First-principles data

Be(OH)F (Pna21), gap: G0W0
functional: the Bethe-Salpeter equation (on r²SCAN's bands)
BSE-calculated electron–hole binding energy of the lowest-lying spin-singlet exciton: 1.611 eV
first bright exciton energy above S1: 10 meV
energy of the first non-dark singlet exciton relative to the lowest singlet: 10 meV
total oscillator strength of the first bright excitonic transition: 2.21 per nm³
oscillator strength f of the lowest-energy bright exciton, maximized over light polarization: 6.6 per nm³
singlet–triplet exchange splitting of the lowest exciton: 373.5 meV